When orthorhombic C2Hf3MoN4Zr2 (Amm2) is calculated with r2SCAN, the E_f is -1.41 eV per atom.
We ran r2SCAN on tetragonal NiTa (P4/nmm) and found that its E_f is -0.24 eV per atom.